We ran PBEsol on the N_{O}-Va_{O} complex in α-aluminum oxide (most stable configuration on the diffusion path) (remark: a rival form or path lies close; not checked against measurements) and found that its relaxation volume (charge +1, Fermi level at the valence band top) is 4.6 Å³ and its relaxation volume (charge +1, Fermi level at the conduction band bottom) is 12.8 Å³.

We ran HSE06 on Gaᵢ in monoclinic ordered Hf₀.₅Zr₀.₅O₂ (space group #7) (atomically ordered alloy, minimum-energy site along the migration pathway) (remark: a rival form or path lies close; not checked against measurements) and found that its relaxation volume (charge +1, Fermi level at the valence band top) is 13.5 Å³ and its relaxation volume (charge +1, Fermi level at the conduction band bottom) is 15.2 Å³.

When Gaᵢ in baddeleyite (zirconium dioxide) (most stable configuration on the diffusion path) is calculated with r²SCAN (remark: a rival form or path lies close; not checked against measurements), the relaxation volume (charge +3, Fermi level at the valence band top) is 8.2 Å³ and the relaxation volume (charge +3, Fermi level at the conduction band bottom) is 8.5 Å³.

When C on N's site next to a vacancy of Al in wurtzite AlN (space group P63mc) (in its lowest form at each charge) is calculated with HSE06 (remark: not checked against measurements), the relaxation volume (charge -2, Fermi level at the valence band top) is 6.4 Å³, the relaxation volume (charge -2, Fermi level at the conduction band bottom) is -7.6 Å³, the slope of the formation energy with tensile biaxial strain in the (001) plane (charge -2, Fermi level at the valence band top) is -500 meV/% and the slope of the formation energy with tensile strain under uniaxial stress along [100] (charge -2, Fermi level at the valence band top) is -177 meV/%.

When Oᵢ in monoclinic hafnia (energetically preferred configuration in each charge state) is calculated with r²SCAN (remark: not checked against measurements), the relaxation volume (charge 0) is 3.2 Å³, the slope of the formation energy with tensile biaxial strain in the (001) plane (charge 0) is -31 meV/% and the slope of the formation energy with tensile strain under uniaxial stress along [100] (charge 0) is 2 meV/%.

We ran PBEsol on the Ti_{Ru}-Va_{Ru} complex in hcp ruthenium (space group #194) (most stable configuration on the diffusion path) (remark: a rival form or path lies close; this method missed its lab check) and found that its relaxation volume is -2.3 Å³.

When Sb on N's site in β-Si3N4 (space group P63/m) (in its lowest form at each charge) is calculated with DD-r2SCAN (remark: not checked against measurements), the relaxation volume (charge 0) is 15.6 Å³, the slope of the formation energy with tensile biaxial strain in the (001) plane (charge 0) is -399 meV/%, the slope of the formation energy with tensile strain under uniaxial stress along [100] (charge 0, minimum over orientations) is -307 meV/% and the slope of the formation energy with tensile strain under uniaxial stress along [100] (charge 0, maximum over orientations) is 113 meV/%.

When the Mg_{In}-Va_{O} complex in bixbyite indium(III) oxide (energetically preferred configuration in each charge state) is calculated with HSEsol (remark: not checked against measurements), the relaxation volume (charge +1, Fermi level at the valence band top) is -1.7 Å³, the relaxation volume (charge +1, Fermi level at the conduction band bottom) is 3.9 Å³, the slope of the formation energy with tensile biaxial strain in the (001) plane (charge +1, Fermi level at the valence band top, minimum over orientations) is 17 meV/%, the slope of the formation energy with tensile biaxial strain in the (001) plane (charge +1, Fermi level at the valence band top, maximum over orientations) is 23 meV/%, the slope of the formation energy with tensile strain under uniaxial stress along [110] (charge +1, Fermi level at the valence band top, minimum over orientations) is -18 meV/% and the slope of the formation energy with tensile strain under uniaxial stress along [110] (charge +1, Fermi level at the valence band top, maximum over orientations) is 30 meV/%.

When Y on Ti's site next to interstitial H in anatase TiO2 (space group I41/amd) (in its lowest form at each charge) is calculated with r²SCAN (remark: not checked against measurements), the relaxation volume (charge 0) is 17.0 Å³, the slope of the formation energy with tensile biaxial strain in the (001) plane (charge 0) is -206 meV/%, the slope of the formation energy with tensile strain under uniaxial stress along [100] (charge 0, minimum over orientations) is -126 meV/% and the slope of the formation energy with tensile strain under uniaxial stress along [100] (charge 0, maximum over orientations) is -41 meV/%.

We ran DD-r2SCAN on the Va_{O}-Va_{O} complex in rhombohedral LAO (energetically preferred configuration in each charge state) (remark: rough, as the host's stress is far from linear; not checked against measurements) and found that its relaxation volume (charge +1, Fermi level at the valence band top) is -1.1 Å³ and its relaxation volume (charge +1, Fermi level at the conduction band bottom) is -2.5 Å³.

We ran HSE06 on Mg on Ga's site next to a vacancy of O in beta-Ga2O3 (space group C2/m) (in its lowest form at each charge) (remark: not checked against measurements) and found that its relaxation volume (charge -1, Fermi level at the valence band top) is -0.2 Å³, its relaxation volume (charge -1, Fermi level at the conduction band bottom) is -7.6 Å³, its slope of the formation energy with tensile biaxial strain in the (001) plane (charge -1, Fermi level at the valence band top) is 50 meV/% and its slope of the formation energy with tensile strain under uniaxial stress along [100] (charge -1, Fermi level at the valence band top) is -45 meV/%.

We ran r²SCAN on Scᵢ in cubic Al₂Sc (space group #227) (forcing a single Al atom off its regular site) and found that its relaxation volume (192-site supercell) is 35.6 Å³ and its distance from the defect atom to the nearest Al atom is 2.76 Å.